Computed values

| Formula | Symmetry | Case | Method | Result |
|---|---|---|---|---|
| ZnCrF₅ | P-1 | temperature: 300 | Boltzmann equation in the hybrid HSE06 | mean ratio of phonon linewidth to phonon frequency at room temperature from the Boltzmann equation with HSE06 force constants 7.41 %; coherence fraction κC/κL at room temperature (HSE06, BTE) 38.51 % |
| CaSc₂S₄ | Pnma | (100) facet | r²SCAN+rVV10 | ionization potential (IP) 5.43 eV |